According to HSE06, ScNiGa2 in Cmcm has a density of states within about 0.4 eV of the Fermi level of 0.316 states/eV per atom. At the v2-sregTM level, a neutral silicon vacancy defect (Vac(Si)) (4-fold site) in NiCaSi3 in I4mm (25-site supercell) shows a density of states within about 0.4 eV of the Fermi level of 0.329 states/eV per atom. At the HSE06 level, Fe substituting for Pd in Pd3In in Pm-3m (1 in 24) shows a density of states within about 0.4 eV of the Fermi level of 0.359 states/eV per atom, a spin polarisation near the Fermi level of -5.19 %, a net spin moment of the cell of 4.155 μB and a largest spin moment on one atom of 3.639 μB. At the PBEsol level, a neutral native scandium interstitial (Sc(i)) in In9Sc2Ca in P4/mmm (24-site supercell) shows a density of states within about 0.4 eV of the Fermi level of 0.481 states/eV per atom. At the PBEsol+SOC level, zinc at the gallium position (Zn(Ga)) in InGeGaTe3 in P3m1 (1/4 substitution) shows a density of states within about 0.4 eV of the Fermi level of 0.374 states/eV per atom. According to HSE06, Au7Pd in Fm-3m has a density of states within about 0.4 eV of the Fermi level of 0.240 states/eV per atom. According to r2SCAN, V substituting for Cr in Ti2CrIr2CoGa2 in P-4m2 (1 in 4) has a density of states within about 0.4 eV of the Fermi level of 0.431 states/eV per atom and a largest spin moment on one atom of 2.966 μB. According to r2SCAN, silver at the rhodium position (Ag(Rh)) in In3PdRh2Mg3 in P-62m (1/6 substitution) has a density of states within about 0.4 eV of the Fermi level of 0.412 states/eV per atom. At the PBEsol level, a neutral platinum vacancy defect (Vac(Pt)) in PdPtTi in Pnma (24-site supercell) shows a density of states within about 0.4 eV of the Fermi level of 0.702 states/eV per atom. According to r²SCAN+D3(BJ)-ATM, neutral antisite nitrogen on the germanium sublattice (N(Ge)) in Ti5Ge3N in P6_3/mcm (36-site supercell) has a density of states within about 0.4 eV of the Fermi level of 0.559 states/eV per atom. According to r²SCAN+D3(BJ)-ATM, niobium at the titanium position (Nb(Ti)) in RuTi2Sr3O9 in Cmmm (1/4 substitution) has a density of states within about 0.4 eV of the Fermi level of 0.120 states/eV per atom, a net spin moment of the cell of 3 μB and a largest spin moment on one atom of 1.012 μB. At the PBEsol level, niobium at the titanium position (Nb(Ti)) in SnV2Ti in P4_2/mmc (x_Nb = 12.5%) (remark: doubtful: the cells may differ in a second way, such as a distortion that only some of them made, so their differences needn't come from the stated change) shows a density of states within about 0.4 eV of the Fermi level of 1.349 states/eV per atom. According to r2SCAN, Ti6N in C2/m has a density of states within about 0.4 eV of the Fermi level of 0.824 states/eV per atom. At the r²SCAN+D3(BJ)-ATM level, sulfur at the oxygen position (S(O)) in CuLaO3 in R-3c (1/24 substitution) shows a density of states within about 0.4 eV of the Fermi level of 0.245 states/eV per atom. At the PBEsol level, a neutral oxygen interstitial defect (O(i)) in Zn3Pd2PtMg3 in P-62m (27-site supercell) shows a density of states within about 0.4 eV of the Fermi level of 0.302 states/eV per atom. At the vdW-DF3-opt1 level, ordered Ta0.5Nb0.5Mo in P4/mmm shows a density of states within about 0.4 eV of the Fermi level of 0.707 states/eV per atom.